First-principles data

When a (110)-oriented SrLa₂Ag surface (#99) (8.0 Å film) is calculated with DFT-PBEsol, the D(E) averaged from about 0.2 eV below to about 0.2 eV above E_F is 1.183 states/eV per atom. When La₅Au (#123) is calculated with DFT-PBEsol, the D(E) averaged from about 0.2 eV below to about 0.2 eV above E_F is 1.349 states/eV per atom, the Hill shear modulus is 19.02 GPa, the Young's modulus (Voigt–Reuss–Hill average) is 48.07 GPa, the C11 is 64.55 GPa, the C12 is 17.85 GPa and the C13 is 25.15 GPa. We ran optB88-vdW on a (110) film of Zr2TiCu (about 11 Å thick, with Mn for the outermost Cu) (remark: doubtful) and found that its D(E) averaged from about 0.2 eV below to about 0.2 eV above E_F is 1.222 states/eV per atom. When a (11-20)-oriented BaSrPt surface (#156) (11.0 Å film) is calculated with hybrid DFT (HSE06), the D(E) averaged from about 0.2 eV below to about 0.2 eV above E_F is 0.357 states/eV per atom.